First-principles data

Compound & Symmetry & System & Functional & Remark & Result \\
\hline
non-crystalline ZrSiO$_4$ & - & reaction Zr-O + NH3 → Zr-NH2 + H-O of one molecule with one Zr-O bond, attack at the Zr of one ZrO7 unit, on a typical 2.19 Å bond whose leaving O is linked to 1 Si and 2 Zr at 102° and 105° to it & PBE0-D3(BJ) on r²SCAN+rVV10 geometries & not checked against measurements; a learned potential made the glass; other bonds change too; the search is unsure in glasses with a metal; includes a lasting rearrangement of the glass & reactant complex energy with respect to the isolated molecule and the empty glass 0.25 eV \\
amorphous In-Ga oxide (In:Ga = 2:1) & - & mean spectrum of 8 random O atoms, defect-free, quenched sample 7, 1 eV broadening, energy scale calibrated to ZnO's measured peak & LAK with a full core hole on r²SCAN geometries & not checked against measurements; a learned potential made the glass & O K-edge absorption cross section at the 1st of 2 peaks 0.99 Mb; peak absorption cross section at the oxygen K edge (2nd peak out of 2) 0.68 Mb \\
hcp Ru (11$\bar{2}$3)[1$\bar{1}$00] symmetric tilt grain boundary containing Cr & - & solute concentration at the boundary of 1 atom/0.83 nm² & DFT-PBEsol & only its sign in r2SCAN was checked against measurements & Rice-Wang change in work of separation per solute atom, solute at its most stable site on either fracture surface (negative if embrittling) -0.07 eV \\
wurtzite GaN & P6$_3$mc, No. 186 & point defect $\mathrm{Os_{Ga}}$, charge +3, spin 1, about C3v symmetry, nucleus: Ga with 4 N at 1.91 to 2.09 Å, 3.24 Å from the atom with the most spin, mean of 3 alike & DD-PBE0 on HSE06 geometries & the isotropic part lacks core polarization & isotropic hf interaction constant a of ⁶⁹Ga 21.8 MHz; anisotropic part (A∥ − a$_{iso}$)/2 of the ⁶⁹Ga hyperfine interaction 4.13 MHz \\
reaction VCl$_4$(g) + Si$_2$H$_6$(g) → V(SiH$_3$)Cl$_3$(g) + SiH$_3$Cl(g) & - & - & PW6B95-D3(BJ)//ωB97X-D3(BJ) & not checked against measurements & ΔH$_{rxn}$ at 298 K 16.7 kJ/mol \\
amorphous phase of In-Ga-Zn-O with 1:3:6 cation stoichiometry & - & O atom (bonded to 1 In and 3 Zn; 3.77 Å from the defect) at interstitial H (charge +1; as a hydroxyl; nearest metals Zn at 2.3 Å, Zn at 2.4 Å, Zn at 2.5 Å, Ga at 2.8 Å and Zn at 2.8 Å) & LAK on r²SCAN geometries & such values missed their lab check; a learned potential made the glass & ¹⁷O C_Q 4.41 MHz \\
GaSb & F$\bar{4}$3m, No. 216 & under [210] uniaxial tensile stress & DFT-r2SCAN & - & Cauchy stress at 15% tensile strain 8.78 GPa; Cauchy stress at 17.5% tensile strain 9.44 GPa; Cauchy stress at 20% tensile strain 9.91 GPa; Cauchy stress at 22.5% tensile strain 10.0 GPa; Cauchy stress at 25% tensile strain 9.94 GPa; Cauchy stress at 27.5% tensile strain 9.62 GPa \\
extra hydrogen atom in an interstitial position near the boundary between HfO$_2$ (amorphous) and WS$_2$ (monolayer) & - & distance to interface 1 = 6.0 Å, in a-HfO$_2$, CN(O) = 1 at q = +1, CN(Hf) = 2 at q = -1 & r²SCAN+rVV10 & one site in one model; shallow levels aren't counted; its depth differs with its charge & thermodynamically stable charge state over the entire 1L-WS$_2$ band gap 1 e \\
4H-SiC & - & $\mathrm{S_{C}}$–$\mathrm{Ge_{Si}}$ center, on the C h site and the Si h site, net spin polarization 0 μB in the +2 charge state and 1 μB in the +1 charge state & DD-r²SCAN & the pair isn't bound at some charges; such values missed their lab check & vertical optical transition energy for electron ionization at q = +1 1.56 eV; vertical emission energy for radiative hole capture at charge state +1 1.95 eV \\
initially adsorbate-free Al(100) slab with Cl added at an areal density of 0.8 nm⁻² & - & recoil ejection of Cl from the surface, 3.972 eV Cl recoil perpendicular to and away from the surface, outermost site, 2 Cl–Al surface bonds, cell area 1.27 nm², 0 K, one run & r²SCAN molecular dynamics & the fragment may still share charge with the slab where its flight was stopped & perpendicular kinetic energy E$_⊥$ of Cl at 12.98 fs 3.37 eV; perpendicular kinetic energy E$_⊥$ of Cl at 23.96 fs 2.69 eV; perpendicular kinetic energy E$_⊥$ of Cl at 39.03 fs 1.96 eV; perpendicular kinetic energy E$_⊥$ of Cl at 53.56 fs 1.50 eV; perpendicular kinetic energy E$_⊥$ of Cl at 73.72 fs 1.11 eV; perpendicular kinetic energy E$_⊥$ of Cl at 96.52 fs 0.91 eV \\
α-quartz SiO2 & P3221 & Zr on Si's site next to a vacancy of O, net spin 0 μB at charge +2 and 1 μB at charge +1, in a metastable form at charge +2 & DFT-r2SCAN & one charge is never the lowest (negative U); this method missed its lab check & (+1/+2) level relative to the valence band maximum 2.35 eV; (+1/+2) level's depth below the conduction band minimum 4.26 eV \\
hydroxylated ($\bar{1}$11) facet of m-HfO$_2$ bearing 2.3 terminal and 2.3 bridging OH groups plus 2.3 adsorbed H$_2$O per nm² & - & Zn atom (in C2H5Zn; bonded to C, and to 3 O of the surface) of the adsorbed product of the step O-H* + ZnEt2 → O-ZnEt* + C2H6, surface coverage 0.76 nm⁻² & r²SCAN+rVV10 & the product may have lower forms & bonded Zn–C distance 1.96 Å; distance from Zn to the nearest surface O atom 1.96 Å; longest Zn–O bond length to the surface 2.27 Å; height along the surface normal, measured from the adsorbate-free slab's topmost heavy atom 0.4 Å \\
aqueous cleavage of the Si-O bond of Si(OH)$_3$-OB(OH)$_2$ (a cluster model of borosilicate glass) by HF with HCl & - & explicit solvation by 3 extra waters, 1 molar etchant in preassociated form, associative channel & ωB97M-V/C-PCM//B3LYP-D4 & this method missed its lab check & Gibbs free energy of the reactant complex relative to the separated reactants at 25 °C 18.1 kJ/mol; G$_{rel}$ of the Si–F bond-forming, H-transfer transition state TS1 (25 °C, zero at separated reactants) 58.3 kJ/mol; Gibbs free energy of the first intermediate (adduct) relative to the separated reactants at 25 °C 26.3 kJ/mol; G$_{rel}$ of the 2nd TS (H transfer, 25 °C, reference: reactants at infinite separation) 35.4 kJ/mol; ΔG(IM2) relative to isolated reactants (adduct, T = 25 °C) 26.0 kJ/mol; free energy of the third transition state (Si-O bond breaking) with respect to the isolated reactants at 25 °C 27.1 kJ/mol \\
rocksalt-structured ZnS with substitutional Cd at a cation fraction of 50% & - & relaxed lattice parameters and positions (zero stress), one Zn$_{24}$Cd$_{24}$S$_{48}$ SQS, no configurational averaging & r²SCAN+rVV10 & - & volume per cation site 38.21 Å3 \\
Al$_{0.25}$Ga$_{0.75}$N with Si$_3$N$_4$ films on its polar faces & - & N atom (bonded to 4 Si at 1.69 to 1.85 Å; 4.3 Å from the defect's centre; 3.4 Å into the amorphous Si3N4 from the interface at the N face (000-1) of Al0.25Ga0.75N) at an N vacancy (charge +3; 0.8 Å into the Al0.25Ga0.75N from the interface at the N face (000-1) of Al0.25Ga0.75N) in a stack & HSE06 ΔSCF & atoms' shifts narrowly missed their lab check; one small model of the interface & change in the same atom's N 1s binding energy on introducing the defect 2.04 eV \\
Si on C's site near the interface of nitrided SiO2 on 4H-SiC(11-20) & - & 3.8 Å into the 4H-SiC from interface 2, at a site bonded to 4 Si & TASK & one site in one model; shallow levels aren't counted & lowest-formation-energy charge state with the Fermi level at the valence band edge of 4H-SiC 1 e; most stable charge state when E$_F$ lies at the CBM of 4H-SiC 0.00 e \\